Calculated properties

elementary step Al(CH3)2Cl* → Al(CH3)Cl* + CH3* on NiAl(110) (Al/Ni termination) precovered with 3.2 PF3 per nm², in-plane cell area 0.94 nm² | RPBE//rev-vdW-DF2 | transition-state energy relative to the gas-phase reactant 1.25 eV | difference in gas-referenced transition-state energy between the covered and clean surfaces (covered − clean) 1.19 eV
(2×1)-reconstructed Si0.5Ge0.5(100) surface with each dimer atom terminated by one chlorine atom, etch step (*GeCl)(*Si)2SiCl + HCl(g) → (*GeCl)(*Si)SiCl2 + *SiH (HCl breaking the Si-Si back bond), attack on the 2.36 Å bond of Si, initial distances to Cl, Si, Si and Ge of 2.05, 2.34, 2.36 and 2.47 Å respectively, 1.22 nm² slab cell | rev-vdW-DF2//r²SCAN+rVV10 (remark: r2SCAN+rVV10 missed its lab check on barriers; one random arrangement of the alloy) | E(TS) − E(adsorbed reactants) 1.47 eV | ΔE‡ measured from the separated reactants 1.32 eV | reverse activation energy 1.40 eV | overall reaction barrier, taken as the greatest climb from any state to one after it 1.47 eV
reaction Ti(C6H6)2* → Ti(cyclo[CCHCHCHCHCH])(C6H6)* + H* on Si-terminated C54-TiSi2(111) precovered with 1.7 C6H6 per nm², in-plane cell area 1.82 nm² | r²SCAN+rVV10//rev-vdW-DF2 (remark: the same calculation in rev-vdW-DF2 missed its lab check on clean surfaces' barriers; the barrier may be too low, as DFT didn't follow the whole path; it binds differently on the clean surface) | difference in gas-referenced transition-state energy between the covered and clean surfaces (covered − clean) -0.08 eV
thermally activated ALD of CoSi2 on Co/Si-terminated CoSi2(110) with Co[MeC(NMe)2]2 in the first half-cycle and SiH3Cl in the second, doses: 10 Pa for 2 s then 100 Pa for 10 s, with 5 s purges, Me-amd: N,N'-dimethylacetamidinate | a mean-field microkinetic model on optB88-vdW//rev-vdW-DF2 (worse than guessing on published processes) (remark: this model missed its lab check; the model has no sink for the precursor's carbon, so any that stays limits growth; saturation is unsure, as dense layers rebuild the surface; no growth of CoSi2, with solid C favoured; that may be false, as this functional puts deposition too far uphill) | net growth per cycle of cobalt at a deposition temperature of 100 °C 0.0060 atoms/nm² | net growth per cycle of silicon at a deposition temperature of 100 °C 0.012 atoms/nm²
SnO2(110) (rutile, initially clean) following 1:2 O-to-Br exchange of 1.6 O/nm², surface area of 1.29 nm² per cell | r²SCAN+rVV10 (remark: sensitive to the slab's thickness) | mean QTAIM (Bader) atomic charge of added Br bonded to 1 Sn -0.50 e | d(Br-Sn), mean for added Br bonded to 1 Sn 2.500 Å
the reaction Si2H6* → 2 SiH3* on Si-terminated PtSi(011) (axes b < a < c) precovered with 4.4 PF3 per nm², 1.58 nm² cell | r²SCAN+rVV10//rev-vdW-DF2 (remark: not checked against measurements; the layer rearranges into a lower form than its reference; an adsorbed state may be short-lived; the search may have missed a lower arrangement of the layer) | ΔE of reaction with adsorbates at infinite separation -1.90 eV
C2H2(ads) → CHC(ads) + H(ads) on tetragonal MoSi2(110) (Mo/Si termination) | harmonic transition-state theory on optB88-vdW//rev-vdW-DF2 (remark: the same calculation in rev-vdW-DF2 missed its lab check on barriers) | base-10 logarithm of the forward reaction rate constant in s⁻¹ at 200 °C -4.9 | base-10 logarithm of the forward reaction rate constant in s⁻¹ at 300 °C -1.6 | base-10 logarithm of the forward reaction rate constant in s⁻¹ at 400 °C 0.7 | log10 of the reverse rate coefficient in s⁻¹ per surface site at 300 °C, for unit coverages of the reacting species 5.7 | log10 of the probability of reaction per surface impingement from the gas at 300 °C 0.0
amorphous Ga-Zn oxide (Ga:Zn = 1:2), 12 non-hydroxyl O atoms (those within 4 Å of the defect) at interstitial H (charge +1; as a hydroxyl; nearest metals Zn at 2.4 Å, Ga at 2.4 Å, Zn at 2.5 Å, Zn at 2.7 Å and Ga at 2.9 Å) | DFT (r2SCAN) (remark: not checked against measurements; a learned potential made the glass; without the cell's charged background, about 0.2 eV higher per unit of positive charge) | average initial-state O 1s core-level binding energy shift relative to the same atoms in the defect-free structure 0.07 eV
aqueous cleavage of the Ge-Ge bond of GeH(GeH3)2-GeH3 (a cluster model of germanium) by HF with H3O⁺, 3 additional explicit solvent waters, etchant standard state 1 mol/L, etchant pieces together from the start, dissociative | ωB97M-V/SMD//B3LYP-D4 (remark: this method missed its lab check; the change with temperature is unreliable; ωB97M-V's barriers for Ge and SiGe are far above those from measured etch rates) | largest free energy barrier at 80 °C measured from the reactants or any preceding minimum 182.7 kJ/mol | log10(k_Eyring/s⁻¹) per bond at 80 °C with 1 mol/L pre-associated etchant -14.1
gas-phase protolysis Ru(MeCp)2 + N2H4 → Ru(NH2NH)(MeCp) + MeCpH, MeCpH: 1-methylcyclopentadiene | ωB97M-V//ωB97X-D3(BJ) (remark: this method missed its lab check on transition metals' reaction enthalpies) | reaction enthalpy ΔHr (298 K) 235.0 kJ/mol | reaction Gibbs energy ΔrG at 100 °C and 1 bar 217.2 kJ/mol | reaction Gibbs energy ΔrG at 200 °C and 1 bar 212.7 kJ/mol | reaction Gibbs energy ΔrG at 300 °C and 1 bar 208.3 kJ/mol | reaction Gibbs energy ΔrG at 400 °C and 1 bar 203.9 kJ/mol
bare Si(100), with buckled dimers (p(2×2)), band of the rock of CH3 bonded to Si (mixed with the antisymmetric Si-C stretch of CH3 bonded to Si; the 2nd highest in wavenumber of 3 such; one mode per cell) at the reacting site after the step SiMe3Cl → SiMe3* + Cl*, 1.2 nm² cell | DFT-PBEsol (remark: not checked against measurements; the product may have lower forms; rough, from few k-points) | integrated IR absorption intensity per cell, summed over both in-plane polarisations 8.7 km/mol
clean hexagonal La2O3(0001) surface after substitution of 3.3 O nm⁻² by 2 Cl each, surface area of 1.20 nm² per cell | r²SCAN+rVV10 (remark: a rebuilt layer, which a real surface needn't reach) | change in the vacuum level from the unmodified surface, with potentials aligned deep in the slab 1.66 eV
CH3Cl/Ni2Al3(10-11) (Al-terminated) | detailed balance with unit sticking on rev-vdW-DF2 (remark: this method missed its lab check on binding energies) | log10 of the desorption rate constant in s⁻¹ at 200 °C 10.4 | log10 of the desorption rate constant in s⁻¹ at 300 °C 11.0 | log10 of the desorption rate constant in s⁻¹ at 400 °C 11.4
wurtzite AlN (No. 186), Mg_Al–H_i pair, charge -1, spin 1/2, about Cs symmetry, nucleus: N with 4 Al at 1.87 to 1.92 Å and 1 H at 2.14 Å, 2.14 Å from the atom with the most spin | r²SCAN on HSE06 geometries (remark: this charge is never the stable one) | CQ(¹⁴N) -0.13 MHz | Voronoi spin population of the atom 0.051 electrons
gaseous S(OEt)2, name: diethoxosulfur | binary-encounter-Bethe (BEB) theory on Hartree-Fock orbitals with an ωB97M-V threshold (remark: this method missed its lab check) | maximum of the total ionization cross section σ_ion(E) for electron collisions 16.5 Å²
alpha-quartz SiO2 (P3221), P on Si's site next to interstitial H, net spin 0 μB at charge +2 and 1 μB at charge +1 | DFT (r2SCAN) (remark: a lower electronic state was found; it has rearranged away from the named sites; one charge is never the lowest (negative U); the pair isn't bound at some charges; the carrier changes its orbital on the way; one vibration describes it poorly; such barriers missed their lab check, and real ones can be far lower) | classical activation energy for hole capture at charge +1, from the CC diagram 0.48 eV